Simulation summary

## elementary step CH3CH2OH* → CH3CHOH* + H* on I-covered Mo(110) with 5.3 preadsorbed I atoms per nm², A = 1.12 nm²
r2SCAN+rVV10//rev-vdW-DF2 results
remark: not checked against measurements; the layer rearranges into a higher form than its reference, and a lower one may exist
reaction energy (each species adsorbed separately): 0.38 eV

## wurtzite GaN (space group P63mc), F on N's site next to Zn on Ga's site, charge -1
r2SCAN meta-GGA results
Bader charge of N (one atom 2.9 Å from the defect's centre): -1.61 e
Bader charge of N (one atom 3.0 Å from the defect's centre): -1.59 e
Bader charge of Ga (one atom 3.1 Å from the defect's centre): 1.63 e
Bader charge of Ga (one atom 3.3 Å from the defect's centre): 1.61 e
Bader charge of N (one atom 3.6 Å from the defect's centre): -1.62 e
Bader charge of Ga (one atom 3.6 Å from the defect's centre): 1.61 e